Simulation summary

r2SCAN+rVV10 run on pseudomorphic W monolayer on Ru(0001) (remark: the added element's arrangement is assumed) finished: E_d − E_F (outermost-layer W atoms) = 0.20 eV
PBEsol run on W(211) surface finished: E_d − E_F (outermost-layer W atoms) = -0.02 eV
rev-vdW-DF2 run on bare tetragonal W2N(001), of the β-Mo2N type (remark: the surface is metastable, as it has a lower form) finished: E_d − E_F (outermost-layer W atoms) = -0.22 eV